DFT results

Within r2SCAN, CsBaHf<sub>4</sub>Sb<sub>4</sub>N<sub>2</sub> [P4/mmm, No. 123] is found to have a formation energy of -1.11 eV per atom.
SrCaSc<sub>2</sub>Sb<sub>2</sub>S<sub>2</sub> [I4/mmm, No. 139] was studied in r2SCAN, where its density equals 4.21 g/cm³, its energy above competing phases equals 171 meV/atom, its cohesive energy equals 4.49 eV/atom and its states at Fermi level equals 0.02 per eV per atom.